We ran r2SCAN ΔSCF on a pair made of hydrogen at an interstitial site and a chlorine-on-selenium substitution in 2H-tungsten(IV) selenide (P6_3/mmc) (2H polytype, at the measured lattice, charge 0, atom: Se with 3 W at 2.50 to 2.54 Å, 3.8 Å from the defect) (remark: such values missed their lab check, which had only other elements) and found that its change in selenium 3d binding energy from its perfect-crystal value is -0.12 eV, its initial-state term of ΔEB(Se 3d) (defective minus perfect crystal) is -0.11 eV and its ΔEB(Se 3d) due to final-state effects (vs. the pristine host) is -0.01 eV.